Simulation summary

crystal; space group; functional; result
AuSe2O5; #15; HSE06; magnitude of the largest Au magnetic moment within atomic spheres 0.49 μ_B
KCuBr3; #14; HSE06; magnitude of the largest Cu magnetic moment within atomic spheres 0.57 μ_B